Crystal; Symmetry; System; Functional; Result
ZnTe; F-43m; Zr on Zn's site; r2SCAN+rVV10; "nearest-neighbour Zr–Te distance, charge state +1 2.80 Å; magnitude of the Zr displacement from its lattice site for defect charge +1 0.12 Å; nearest-neighbour Zr–Zn distance, charge state 0 2.88 Å; magnitude of the Zr displacement from its lattice site for defect charge 0 2.41 Å; nearest-neighbour Zr–Zn distance, charge state -1 2.82 Å; magnitude of the Zr displacement from its lattice site for defect charge -1 2.57 Å"
rhombohedral antimony telluride; #166; Zr_{Sb}; DFT-HSE06; "nearest-neighbour Zr–Te distance, charge state +1 2.90 Å; magnitude of the Zr displacement from its lattice site for defect charge +1 0.20 Å"